## V8AlGe2 (space group C2/m), (100) surface, 10.8 Å film
hybrid DFT (HSE06) results
remark: doubtful: it includes the strain energy of another functional's geometry
surface energy: 2.31 J/m2

## Bi3SeS3 (space group P21/m), (010) surface, 3.8 Å film
HSEsol results
remark: doubtful: it includes the strain energy of another functional's geometry
surface energy: 0.21 J/m2

## InCdPSe (space group R3m, #160), (11-20) slab, d_slab = 8.4 Å
hybrid DFT (HSE06) results
surface energy: 0.47 J/m2

## Ga2Y2Mg (space group P4/mbm, #127), (100) slab, d_slab = 11.0 Å
PET-OMAD-S (machine-learned potential) results
surface energy: 1.26 J/m2